Simulation summary

BN (#216), defect pair of substitutional oxygen on the nitrogen site and the boron vacancy, charge -1, spin 1/2, about Cs symmetry, nucleus: B with 4 N at 1.51 to 1.59 Å, 1.51 Å from the atom with the most spin / HSE06 (remark: in a test radical the isotropic part was over 25% off the all-electron value) / smallest-magnitude ¹¹B A-tensor principal component: -13.4 MHz / principal ¹¹B hyperfine coupling constant with the second-largest absolute value: -20.9 MHz / largest-magnitude principal value of the ¹¹B hyperfine tensor: -21.7 MHz / core polarisation term of the ¹¹B isotropic HFCC: 2.14 MHz